compound	space group	system	method	density [g/cm³]	cohesive energy [eV/atom]	states at Fermi level [per eV per atom]
Y15WAu16	Fm-3m, no. 225	no spin	r2SCAN	10.72	4.66	0.59